compound, symmetry, system, theory, remark, calculated smallest direct gap [eV], experiment
InAl5As3Bi3, P3m1, on the lattice of InAl5As3Sb3, SOGGA11-X, -, 1.895, -
tetragonal barium lutetium tantalate (Ba2LuTaO6), P4/mmm, -, GGA-PBEsol, doubtful: the gap is so narrow that the bands may be crossed or inverted, 0.112, -
monoclinic LiBiS (lithium bismuth sulfide), P21/m, -, PBE0, -, 0.570, -
triclinic C17H10N5O8Se4, P-1, cell parameters taken from C17H10N5O8S4, r2SCAN+D3(BJ), -, 0.938, -
triclinic C4H4Br2, P-1, cell parameters taken from C4H4I2, LDA, -, 3.076, -
trigonal PbSrSc4O8 (lead strontium scandium oxide), P-31m, -, DSH, -, 5.559, -
bcc Ar, Im-3m, -, GW (G0W0@LDA), -, 13.52, "Ar (solid, Fm-3m): band gap = 14.16 eV (4.2 K, exciton absorption series limit)"
Sn2PtS6 (tin platinum sulfide), -, freestanding sheet, HSE, -, 2.858, -